{"formula": "monoclinic Al3BN4", "sg": "Cm", "xc": "derived from HSE06, and from the study of self-trapping (r2SCAN, with the carrier's self-interaction removed), with any spin-orbit correction", "calculated band gap, with any spin-orbit shift, less the depth of the self-trapped hole's level [eV]": 4.21}